Computed values

crystal  symmetry  method  remark  result  measured
ZrMoI2Cl5  Pc  r2SCAN+U  -  volumetric mass density 3.20 g cm⁻³  -
AgPtF6  C2/c  r²SCAN  -  enthalpy of formation -1.48 eV/atom  -
CdCl2-type cadmium(II) bromide  R-3m  r2SCAN+rVV10  -  computed electronic band gap 3.39 eV  band gap 4.5 eV
Mn2FeO6  P2  r2SCAN+U  -  magnetic moment 0.56 μB/atom  -
MnVO(PO₄)  C2/c  r2SCAN+U  the magnetic order is undecided  magnetic moment 0.88 μB/atom  -
OsSbAs  Pmn2₁  r²SCAN  -  volume 19.3 Å³ per atom  -
Cs₂HgPb  Cmcm  HSE  -  enthalpy of formation -0.27 eV/atom  -
Ca₃Au  Pnma  r²SCAN  -  volumetric mass density 4.00 g cm⁻³; E_hull (compound itself excluded from the hull) 1 meV atom⁻¹; cohesive energy (E_coh) 2.92 eV/atom; density of states at the Fermi energy 0.87 per eV per atom  -